First-principles data

We ran LAK on r2SCAN geometries on a Ga atom (bonded to 4 O and 1 H; to 4 O without the defect; 1.76 Å from the defect) at interstitial H (charge -1; as H on metal; nearest metals Zn at 1.6 Å, Ga at 1.8 Å, Ga at 2.7 Å, Ga at 2.8 Å and Ga at 2.8 Å) in non-crystalline Ga-Zn oxide of metal composition Ga:Zn = 5:1 (remark: such values missed their lab check; a learned potential made the glass; usually not the lowest form at this charge) and found that its quadrupole coupling C_Q of ⁷¹Ga is 15.3 MHz.